First-principles data

Ta<sub>5</sub>N<sub>6</sub> [P6<sub>3</sub>/mcm], point defect Ir<sub>N</sub> by r²SCAN → q<sub>Bader</sub>(Ir) -0.81 e, local magnetic moment on Ir 0 μB, relaxation volume 8.0 Å³, shortest iridium-nitrogen distance 2.44 Å, shortest iridium-tantalum distance 2.48 Å
iridium interstitial in amorphous ZrSiO<sub>4</sub>, charge +1, mean over cells' lowest sites by r²SCAN (remark: a learned potential made the glass) → QTAIM charge of Ir 0.52 e, total spin moment M<sub>tot</sub> 0.0 μB
Ni<sub>2</sub>Al<sub>3</sub> [P-3m1], point defect Ir<sub>Ni</sub> by r²SCAN → q<sub>Bader</sub>(Ir) -4.40 e, local magnetic moment on Ir 0 μB, relaxation volume 6.4 Å³, shortest iridium-aluminum distance 2.46 Å, shortest iridium-nickel distance 2.76 Å
pristine Ir(111), surface Ir atom (bonded to 9 Ir, and to Ge of the adsorbate; level with the adsorbate-free surface's top heavy atom) beside intact adsorbed GeCl4, coverage 0.98 per nm² by r2SCAN on r2SCAN+rVV10 geometries (remark: partly dissociated, with a bond stretched by over 18%; at best metastable, as a reacted form is lower) → initial-state Bader charge of Ir (no core hole) -0.18 e, Bader charge of Ir with the core hole (hole charge included) -0.33 e